Computed values

Task: estimate the r2SCAN meta-GGA result for polar orthorhombic (Pca21) Hf0.5Zr0.5O2 with Mg on 3.12% of the cation sites and compensating vacancies on 1.56% of the O sites (film orientation (001), -1% biaxial strain, Zr16Hf15MgO63 simulation cell, one quasi-random structure) (remark: not checked against measurements).
Answer: calculated energy band gap (counting any defect levels) 4.19 eV

Q: What does DFT-LDA give for P21/c Hf0.5Zr0.5O2 co-doped with 6.25% Al and 6.25% Sc on the cation sublattice, charge-compensated by vacancies on 3.12% of O sites (stress-free, Hf14Zr14Al2Sc2O62 SQS supercell, one configuration) (remark: not checked against measurements)?
A: The calculated energy band gap (counting any defect levels) is 3.61 eV.

Q: What does HSE06 on r2SCAN+rVV10 geometries give for wurtzite AlN with 16.7% In on the cation sublattice, the In atoms filling neighboring basal planes in turn (homogeneous ferroelectric switching via the layered hexagonal (h-BN-like) state, Al40In8N48 supercell, zero external stress)?
A: The calculated energy band gap (at the transition state) is 3.66 eV.

Q: What does DFT (PBEsol) give for rock-salt GaN co-doped with 4.17 at.% Mg and 4.17 at.% Zr (cation basis) (stress-free, Ga44Mg2Zr2N48 SQS supercell, one configuration) (remark: the same calculation in HSE06 missed its lab check)?
A: The calculated energy band gap (counting any defect levels) is 0.66 eV.

Q: What does DFT-LDA give for anatase TiO2 ((001) film clamped to the lattice of SrVO3, space group I41/amd) (remark: not checked against measurements)?
A: The calculated energy band gap is 2.01 eV.

Q: What does DFT (PBEsol) give for Pca2₁ HfO2 with La on 6.25% and Mo on 3.12% of the cation sites (stress-free, Hf29La2MoO64 SQS supercell, one configuration) (remark: not checked against measurements)?
A: The calculated energy band gap (counting any defect levels) is 1.88 eV.

Task: estimate the HSE06 on r2SCAN+rVV10 geometries result for aluminum- and gallium-doped Pca2_1 ZrO2 with the two dopants on 3.12% and 3.12% of the cation sites respectively and 1.56% of the O sites vacant for charge compensation (stress-free, Zr30AlGaO63 SQS supercell, one configuration) (remark: not checked against measurements).
Answer: calculated energy band gap (counting any defect levels) 5.14 eV

Task: estimate the HSE06 on r2SCAN+rVV10 geometries result for zinc and zirconium co-doped AlN, hexagonal BN-like polymorph with planarity enforced, 25% and 25% of cation sites respectively (stress-free, Al24Zn12Zr12N48 SQS supercell, one configuration) (remark: this method missed its lab check).
Answer: calculated energy band gap (counting any defect levels) 1.85 eV

Q: What does HSE06 on r2SCAN+rVV10 geometries give for rock salt Al0.75Sc0.25N with Gd on 8.33% of the cation sites (stress-free, one quasi-random Al32Sc12Gd4N48 cell) (remark: this method missed its lab check; 4f levels left out)?
A: The calculated energy band gap (counting any defect levels) is 2.18 eV.

Q: What does HSE06 hybrid DFT give for tetragonal P42/nmc ZrO2 with Ce substituting 25% of the cations (stress-free, Zr24Ce8O64 SQS supercell, one configuration) (remark: not checked against measurements)?
A: The calculated energy band gap (counting any defect levels) is 4.04 eV.

Task: estimate the HSE06 on r2SCAN+rVV10 geometries result for wurtzite GaN with Mg on 16.7% of the cation sites and Nb on 8.33% of the cation sites (stress-free, one quasi-random Ga36Mg8Nb4N48 cell) (remark: this method missed its lab check).
Answer: calculated energy band gap (counting any defect levels) 2.72 eV

Q: What does r2SCAN+rVV10 give for the tetragonal polymorph (P42/nmc) of ZrO2 alloyed with silicon on 12.5% of the metal sites with the solute atoms clustered next to one another (unstrained Zr28Si4O64 supercell) (remark: not checked against measurements; the tetragonal cell is distorted, and is tetragonal only on average)?
A: The calculated energy band gap (counting any defect levels) is 4.23 eV.

Q: What does r2SCAN+rVV10 give for wurtzite GaN with Zn on 16.7% of the cation sites and Ti on 16.7% of the cation sites ((0001) film at -2% biaxial strain, one quasi-random Ga32Zn8Ti8N48 cell) (remark: the same calculation in HSE06 missed its lab check)?
A: The calculated energy band gap (counting any defect levels) is 1.44 eV.

Q: What does r2SCAN+rVV10 give for lutetium-doped GaN, hexagonal BN-like polymorph with planarity enforced, 16.7% cation-site doping (epitaxial constraint: wurtzite-phase (0001), biaxial strain -2%, single quasirandom configuration, Ga40Lu8N48) (remark: the same calculation in HSE06 missed its lab check)?
A: The calculated energy band gap (counting any defect levels) is 2.13 eV.

Task: estimate the DFT (PBEsol) result for polar orthorhombic (Pca21) ZrO2 with La on 6.25% of the cation sites and Ta on 6.25% of the cation sites ((001) film at 0% biaxial strain, one quasi-random Zr28La2Ta2O64 cell) (remark: not checked against measurements).
Answer: calculated energy band gap (counting any defect levels) 3.60 eV

Q: What does HSE06 on r2SCAN+rVV10 geometries give for hexagonal wurtzite Al0.67Sc0.33N with a cation-site Mg fraction of 2.08% and an anion-site O fraction of 2.08% (fully relaxed, one Al31Sc16MgN47O SQS, lowest unconstrained polarization switching pathway found for 48 f.u.)?
A: The calculated energy band gap (at the transition state) is 4.14 eV.

Q: What does r2SCAN+rVV10 give for monolayer WS2 sandwiched between two MoS2 monolayers with the bottom-to-top stacking sequence AbA CaC AcA (stacking listed bottom to top, anions in uppercase, layers strained to a common in-plane lattice constant) (remark: not checked against measurements)?
A: The calculated energy band gap is 1.09 eV.

Q: What does rev-vdW-DF2 with spin-orbit coupling give for monolayer ZrSe2 on monolayer GaSe in antiparallel AbbA CbA stacking (stacking listed bottom to top, anions in uppercase, layers strained to a common in-plane lattice constant) (remark: not checked against measurements)?
A: The calculated energy band gap is 0.27 eV.

Q: What does DFT-LDA give for polar orthorhombic (Pca21) HfO2 with Ca on 3.12% of the cation sites and compensating vacancies on 1.56% of the O sites (film orientation (111), +1% biaxial strain, Hf31CaO63 simulation cell, one quasi-random structure) (remark: not checked against measurements)?
A: The calculated energy band gap (counting any defect levels) is 3.59 eV.

Task: estimate the HSE06 on r2SCAN+rVV10 geometries result for rutile TiO2 with 1 Mg for Ti and 1 O vacancy in 8 formula units (lowest arrangement found, (001) film at -2% biaxial strain, space group Cm) (remark: not checked against measurements).
Answer: calculated energy band gap 3.78 eV

Q: What does HSE06 on r2SCAN+rVV10 geometries give for the 180° domain wall on the (10-10) plane in wurtzite BeO (zigzag inversion domain boundary of IDB* type, (0001) biaxial strain of -2%) (remark: not checked against measurements; small changes of the gap are unreliable)?
A: The calculated energy band gap (of a single domain, on the supercell's k-mesh) is 9.96 eV, the calculated energy band gap (with the walls, on the supercell's k-mesh) is 9.96 eV, the ΔE_VBM relative to a single domain is -0.02 eV and the conduction band edge energy referenced to the single-domain conduction band edge is -0.01 eV.

Q: What does HSE06 hybrid DFT give for t-phase (P42/nmc) ZrO2 with Y dopants on 6.25% of cation sites and both compensating (1.56%) and uncompensated (1.56%) vacancies on the O sublattice (stress-free, Zr30Y2O62 SQS supercell, one configuration) (remark: not checked against measurements)?
A: The calculated energy band gap (counting any defect levels) is 2.06 eV.

Q: What does HSE06 on r2SCAN+rVV10 geometries give for ytterbium-doped GaN, hexagonal BN-like polymorph with planarity enforced, 16.7% cation-site doping (stress-free, Ga40Yb8N48 SQS supercell, one configuration) (remark: this method missed its lab check; 4f levels left out)?
A: The calculated energy band gap (counting any defect levels) is 2.39 eV.

Task: estimate the r2SCAN+rVV10 result for tetragonal (P42/nmc) Hf0.5Zr0.5O2 with Ga on 3.12% of the cation sites and F on 1.56% of the anion sites (stress-free, one quasi-random Zr16Hf15GaO63F cell) (remark: not checked against measurements).
Answer: calculated energy band gap (counting any defect levels) 4.83 eV

Task: estimate the HSE06 on r2SCAN+rVV10 geometries result for (Mg, Si)-codoped w-AlN with Mg on 16.7% and Si on 16.7% of cation sites (film orientation (0001), 0% biaxial strain, Al32Mg8Si8N48 simulation cell, one quasi-random structure) (remark: this method missed its lab check).
Answer: calculated energy band gap (counting any defect levels) 4.29 eV

Q: What does r2SCAN meta-GGA give for tetragonal (P42/nmc) HfO2 with Sn on 6.25% of the cation sites (stress-free, one quasi-random Hf30Sn2O64 cell) (remark: not checked against measurements; the tetragonal cell has distorted in this method)?
A: The calculated energy band gap (counting any defect levels) is 4.71 eV.

Task: estimate the DFT-LDA result for monoclinic HfO2 (P21/c) alloyed with La and Nb at 6.25% and 6.25% of the metal sites, respectively (stress-free, Hf28La2Nb2O64 SQS supercell, one configuration) (remark: not checked against measurements).
Answer: calculated energy band gap (counting any defect levels) 3.03 eV

Q: What does HSE06 on r2SCAN+rVV10 geometries give for layered hexagonal (held flat) Ga0.75Sc0.25N with In on 4.17% of the cation sites (stress-free, one quasi-random Ga34Sc12In2N48 cell) (remark: this method missed its lab check)?
A: The calculated energy band gap (counting any defect levels) is 2.70 eV.

Task: estimate the HSE06 on r2SCAN+rVV10 geometries result for tetragonal (P42/nmc) ZrO2 with La on 6.25% of the cation sites and compensating vacancies on 1.56% of the O sites (clamped to the polar phase's (111) plane at -1% biaxial strain, in its own lowest orientation, one quasi-random Zr30La2O63 cell) (remark: not checked against measurements).
Answer: calculated energy band gap (counting any defect levels) 5.48 eV

Q: What does HSE06 on r2SCAN+rVV10 geometries give for polar orthorhombic (Pca21) Hf0.5Zr0.5O2 with Ce on 6.25% of the cation sites ((001) film at +1% biaxial strain, one quasi-random Hf15Zr15Ce2O64 cell) (remark: not checked against measurements)?
A: The calculated energy band gap (counting any defect levels) is 3.92 eV.

Task: estimate the DFT-LDA result for tetragonal (P42/nmc) ZrO2 with Y on 6.25% of the cation sites and compensating vacancies on 1.56% of the O sites (clamped to the polar phase's (001) plane at -1% biaxial strain, in its own lowest orientation, one quasi-random Zr30Y2O63 cell) (remark: not checked against measurements).
Answer: calculated energy band gap (counting any defect levels) 3.96 eV

Task: estimate the HSE06 on r2SCAN+rVV10 geometries result for Al-doped antipolar orthorhombic Pbca ZrO2 with 6.25% Al on the cation sites and 1.56% charge-compensating O vacancies on the O sites (in-plane lattice fixed to the polar phase's (001) plane at -2% biaxial strain, most stable orientation of this phase, one Zr30Al2O63 special quasirandom structure) (remark: not checked against measurements).
Answer: calculated energy band gap (counting any defect levels) 5.24 eV